{"compound": "IrSr2H5", "space_group": "#107", "system": "uniaxial strain ε = +1.2% along [001]", "method": "LDA", "volume [Å³/atom]": 13.2}
{"compound": "Au2GeSb", "space_group": "#166", "method": "r2SCAN+SOC", "density of states within about 0.2 eV of the Fermi level [states/eV per atom]": 0.432, "mean Fermi velocity [10⁵ m/s]": 10.40}